First-principles data

formula & symmetry & theory & density [g/cm^3] & E$_{compound}$ − E$_{competing}$ phases [meV per atom] & cohesive energy [eV per atom] \\
\hline
LiClF$_2$ & C2 & DFT (r2SCAN) & 2.24 & 88 & 2.90 \\